Computed values

[r2SCAN+SOC] Mg4Ta3TiN8 (R-3m, No. 166), neutral Mg vacancy (site 1 of 2), 32-atom cell: average DOS within approximately ±0.4 eV of the Fermi level = 0.239 states/eV per atom
[rev-vdW-DF2] Ca2AlTaO6 (P21/c, No. 14), (0 1 0) surface, 5.4 Å film: EA = 2.3 eV